First-principles data

| Crystal | Space group | Theory | Atomic volume [Å3/atom] |
|---|---|---|---|
| LiHo4Al3 | I4/mmm | r2SCAN | 23.1 |